First-principles data

We ran PBE on CaCdZn₂O₄ in #38 (remark: doubtful: it includes the strain energy of another functional's geometry) and found that its ΔE_mix vs. Cmmm CdZnO₂ and Cmmm CaZnO₂ is -2.039 meV per atom.